Crystal & Symmetry & System & Method & Remark & Result & experimental value \\
\hline
γ-In2Se3 & P61 & - & r2SCAN+rVV10 & - & crystal density 5.36 g/cc; energy relative to competing phases -20 meV per atom; energy of cohesion 3.35 eV atom⁻¹ & In2Se3 (P63/mmc): density 5.67 g/cm³; In2Se3 (phase not stated): cohesive energy 3.05 eV per atom (heats of formation) \\
Ba8 F32 Ni7 Pb1 & P1 & - & r2SCAN+U & the magnetic order is undecided & largest site-resolved magnetic moment 1.74 μB; magnetisation μ$_{0M}$ 0.03 T; magnetic energy difference ΔE = E$_{other}$ − E$_{FM}$ (lowest-energy other order) -23 meV per magnetic atom & - \\
Br48 In1 Sb15 & Cm & - & HSE06+D3 & - & calculated band gap E$_{g}$ 3.04 eV & - \\
Ba1 Ru2 Sb2(0 0 1) & I4/mmm & - & r2SCAN meta-GGA & - & WF 1.60 eV & - \\
Si19 Te8 & R3c & gallium atom occupying a silicon lattice site (GaSi) & the study of a defect (r2SCAN, against HSE06's band edges) & - & defect formation energy at mid-gap under the most favorable growth conditions 0.60 eV & - \\
Cd16 S8 Se16 Sn1 Zn7 & P1 & ISPIN = 1 & HSEsol & - & volume 25.1 Å3/atom & - \\
Si2 Ta3 & P4/mbm & - & r2SCAN meta-GGA & - & bulk modulus B 225 GPa & - \\
O19 Ta7 Y1 & P$\bar{6}$c2 & - & r2SCAN meta-GGA & - & ε$_{s}$ 38.6 & - \\
La2 Mg1 O2 Se2 & P4$_{2}$/nmc & - & r2SCAN meta-GGA & - & formation enthalpy -2.85 eV atom⁻¹ & - \\
FeSi-type CoSi(1 1 0) & - & ISPIN = 1 & DFT (PBEsol) & - & WF 5.04 eV & CoSi (P213): work function 4.87 eV (polycrystal) \\
Ga2 Mg1 N4 Si1 & I$\bar{4}$2m & germanium atom occupying a magnesium lattice site (GeMg) & the study of a defect in HSE06 (with r2SCAN's lattice and size correction) & - & HSE06 donor charge transition level below the conduction band minimum 0.74 eV; HSE06 depth of the defect's deepest level from the nearer band edge 0.74 eV & - \\
Ga1 Mo4 Se4 Te4 & F$\bar{4}$3m & - & r2SCAN+rVV10 & the magnetic order is undecided & largest site-resolved magnetic moment 0.20 μB; magnetisation μ$_{0M}$ 0.04 T & - \\
Ag1 Na3 O6 Sn2 & C2/m & - & HSE06 hybrid DFT & - & calculated band gap E$_{g}$ 2.45 eV & - \\
Be1 Co1 Ta4(0 0 1) & P4/mcc & ISPIN = 1 & r2SCAN meta-GGA & - & WF 4.51 eV & - \\
N6 Sc5 Y1(1 0 $\bar{1}$) & C2/m & - & r2SCAN meta-GGA & - & surface formation energy 1.27 J/m^2 & - \\
H2 In1 La2 & I4/mmm & neutral lanthanum-site vacancy (VLa) & r2SCAN with the RPA's correction & - & V_La formation energy (RPA-corrected) 3.17 eV & - \\
Ag1 Ba1 P1 & P6$_{3}$/mmc & - & HSE06 hybrid DFT & - & magnetic moment per atom 0.00 Bohr magnetons per atom & - \\
CuGeAsSe & R3m & - & HSE06 hybrid DFT & - & formation enthalpy -0.22 eV atom⁻¹ & - \\
Cu1 Lu1 O3 & Pnma & - & HSE06 hybrid DFT & - & volume 11.0 Å3/atom & - \\
defect chalcopyrite ZnGa$_{2}$Se$_{4}$ & - & - & r2SCAN+rVV10 & - & formation enthalpy -0.76 eV atom⁻¹ & - \\
ullmannite-type IrSbSe & P2$_{1}$3 & - & r2SCAN meta-GGA & - & volume 20.1 Å3/atom & - \\
Ba5Nb3O12F & P63/m & - & HSE06 hybrid DFT & - & calculated band gap E$_{g}$ 6.10 eV & - \\
Cu1 Sb2 U1 & P2$_{1}$/m & - & r2SCAN meta-GGA & another defect is cheaper & minimum swap energy ΔE$_{swap}$ over pairs of unlike atoms 3.62 eV & - \\
Mo31 O48 V1 & R3 & - & r2SCAN+U & - & bulk modulus B 197 GPa & - \\